| compound | theory | shortest distance across [Å] | interface dipole [eV] |
|---|---|---|---|
| NbPd3(001) (I4/mmm)/CuInS2(101) (I-42d) | r2SCAN+rVV10 | 2.31 | -0.32 |